Nb8Fe(010) surface (Fmmm) (19.4 Å thick) was studied in DFT-r2SCAN, where its work function φ equals 3.91 eV.

Within SCAN+rVV10, VMoFe2(110) surface (P4/mmm) (5.8 Å thick) (remark: doubtful) is found to have a work function φ of 4.63 eV.

A film, in (110) orientation, of PtZnIn (roughly 11 Å in thickness, outermost In sites occupied by Sn) was studied in MS0, where its work function φ equals 4.47 eV.

Within DFT-r2SCAN, Ca3Pd2Sn3(010) surface (C2/m) (6.9 Å thick) is found to have a work function φ of 3.87 eV.

Bi substituting for Se (next to 3 Ga) in a sheet of GaAlSe2 (25% Bi) was studied in vdW-DF2 (remark: doubtful), where its work function φ equals 4.92 eV.

NiCu3(110) surface (P4/mmm) (7.1 Å thick) was studied in DFT-HSE06 (remark: doubtful), where its work function φ equals 4.42 eV.

Within DFT-HSE06, HfTi5Ga6(001) surface (Immm) (11.9 Å thick) is found to have a work function φ of 4.09 eV.

A film, in (101) orientation, of CuGa2Te4 (thickness t ≈ 10 Å (ordered-cell indices), S substitution at the outermost Te sites) was studied in AM05, where its work function φ equals 5.37 eV.

Within TASK, the (110) surface of beta-PtO2 (Pnnm) (9.5 Å film) is found to have a work function φ of 6.87 eV.

Within DFT-PBEsol, Au5Zn2Al2(001) surface (C2/m) (15.5 Å thick) is found to have a work function φ of 4.56 eV.

Pd2InAl(110) surface (P4/mmm) (13.0 Å thick) was studied in r2SCAN+SOC, where its work function φ equals 4.66 eV.

Within r2SCAN+SOC, ScRh6Ga5(010) surface (Cmmm) (19.2 Å thick) is found to have a work function φ of 4.95 eV.

TiPdIn(10-10) surface (P-62m) (17.6 Å thick) was studied in DFT-PBEsol, where its work function φ equals 4.45 eV.

HfNi2Te3(001) surface (C2/m) (14.2 Å thick) was studied in DFT-r2SCAN, where its work function φ equals 4.69 eV.

The (11-20) surface of NiCuAl2 (R3m) (4.1 Å film) was studied in DFT-r2SCAN, where its work function φ equals 4.33 eV.

The (10-10) surface of Y2Cu6Al (P-3m1) (13.9 Å film) was studied in r2SCAN+SOC, where its work function φ equals 3.15 eV.

Within DFT-r2SCAN, NbW4Mo2(010) surface (Fmm2) (8.9 Å thick) is found to have a work function φ of 4.73 eV.

TiPtAuCu(100) surface (I-4m2) (11.7 Å thick) was studied in r2SCAN+SOC, where its work function φ equals 4.94 eV.

Within DFT-PBEsol, the (11-20) surface of CeAgGe (P63mc) (4.5 Å film) is found to have a work function φ of 3.70 eV.

Within DFT-r2SCAN, Ti3Cu4Si2(10-10) surface (P-62m) (15.7 Å thick) is found to have a work function φ of 3.64 eV.

Within DFT-HSE06, Au2AgIn(100) surface (I-4m2) (4.1 Å thick) (remark: doubtful) is found to have a work function φ of 4.15 eV.

Fe3Pt2Ni(101) surface (P4/mmm) (10.3 Å thick) was studied in DFT-HSE06, where its work function φ equals 4.27 eV.

Within DFT-PBEsol, Mg2IrZn2(001) surface (C2/c) (9.9 Å thick) is found to have a work function φ of 3.97 eV.

Within DFT-PBEsol, a film, in (10-10) orientation, of MgCu3Zn2 (roughly 11 Å in thickness, outermost Cu sites occupied by Ag) is found to have a work function φ of 4.32 eV.

Within DFT-PBEsol, La2Rh2Pd(100) surface (P4/mbm) (3.7 Å thick) is found to have a work function φ of 2.95 eV.

A sheet of HfNbSn2S8 was studied in DFT-PBEsol, where its work function φ equals 5.72 eV.

In2PAs(11-20) surface (P-6m2) (3.9 Å thick) was studied in PBEsol+D3(BJ), where its work function φ equals 5.41 eV.

Nb2Sn(001) surface (I4/mmm) (18.1 Å thick) was studied in DFT-HSE06, where its work function φ equals 3.63 eV.

Within r2SCAN+rVV10, a sheet of Ta2CSb2 (R-3m) (1 layer) (remark: doubtful) is found to have a work function φ of 4.55 eV.

Within r2SCAN+SOC, Zr3Ti2Ag(110) surface (P4/mmm) (8.7 Å thick) is found to have a work function φ of 3.89 eV.

Within DFT (LDA), Si3C2Ge(100) surface (Pmn21) (4.7 Å thick) is found to have a work function φ of 4.91 eV.

Within DFT-PBEsol, the (10-10) surface of LiC6 (P6/mmm) (7.5 Å film) is found to have a work function φ of 5.58 eV.